DFT results

| Compound | System | Method | Remark | Harmonic wavenumber [1/cm] |
|---|---|---|---|---|
| hydroxylated α-cristobalite SiO₂(101) (single silanols, 4.9 OH/nm²) | band of the bend of OH bonded to Hf and Si (mixed with the wag of NH2 bonded to Hf and N; one mode per cell) at the reacting site after the step O-HfCl3* + N2H4 → O-HfCl2(NHNH2)* + HCl (earlier: HfCl4 binds at O-H and loses Cl as HCl), 1.6 nm² cell | r2SCAN+rVV10 | such values missed their lab check in r2SCAN+rVV10; the product may have lower forms | 1064 |